r2SCAN predicts that Rb6ClBr5 [C2/m] (+0.5% biaxial strain in the (100) plane) (remark: doubtful) has a directionally averaged hole effective mass (harmonic mean) of 1.236 m0.
In experiments on TiO2 (anatase, I41/amd) at ambient pressure, the hole mass is 0.8 m_e (298 K). PBE predicts that rutile titania (at 12 GPa) has a directionally averaged hole effective mass (harmonic mean) of 2.403 m0.
PBEsol predicts that the calcium indium selenide CaIn2Se4 [I-4, no. 82] has a directionally averaged hole effective mass (harmonic mean) of 1.010 m0.
PBEsol+U gives ZrTi3O8 [C222] (+1.5% uniaxial strain along [010], other dimensions held) (remark: doubtful) a directionally averaged hole effective mass (harmonic mean) of 2.943 m0.
PBEsol gives ordered Sc0.5Al0.5N [Pna2_1, no. 33] (-2.25% biaxial strain in the (100) plane) (remark: doubtful) a directionally averaged hole effective mass (harmonic mean) of 0.654 m0.
revPBE predicts that Lu2ZrN2S2 [P-6m2, no. 187] has a directionally averaged hole effective mass (harmonic mean) of 0.272 m0.
r2SCAN gives GaAlPAs [R3m] a directionally averaged hole effective mass (harmonic mean) of 0.258 m0.
r2SCAN gives Sc4AlBN6 [P3m1] (on the lattice of Ga4AlBN6) a directionally averaged hole effective mass (harmonic mean) of 1.499 m0.
PBEsol predicts that ordered Ga0.5Al0.5Sb [Ima2, no. 46] has a directionally averaged hole effective mass (harmonic mean) of 0.079 m0 and an E − E(P-4m2 ordering) of -0.404 meV/atom.
PBE predicts that tetragonal barium dioxide [I4/mmm, no. 139] (+5.4% shear strain between [001] and [100]) has a directionally averaged hole effective mass (harmonic mean) of 2.890 m0, an E(ε) − E(0) of 4.400 meV/atom and a τ of 1.544 GPa.
GLLB-SC predicts that the cadmium lead sulfide Cd5PbS6 [Cm, no. 8] (on the lattice of Cd5HgS6) (remark: doubtful) has a directionally averaged hole effective mass (harmonic mean) of 1.567 m0.
PBEsol gives YScTi2O7 [C2] a directionally averaged hole effective mass (harmonic mean) of 1.633 m0.
mBJ predicts that Zr3TiO8 [Amm2] (remark: doubtful) has a directionally averaged hole effective mass (harmonic mean) of 1.838 m0.
PW91 gives ordered Ga0.8Al0.2P0.8As0.2 [Imm2, no. 44] (+1.6% biaxial strain in the (001) plane) a directionally averaged hole effective mass (harmonic mean) of 0.212 m0.
AM05 gives RbCaBr2I [Pmma] (remark: doubtful) a directionally averaged hole effective mass (harmonic mean) of 1.019 m0.
optB88-vdW predicts that CsKAgSbCl6 [F-43m, no. 216] has a directionally averaged hole effective mass (harmonic mean) of 0.398 m0.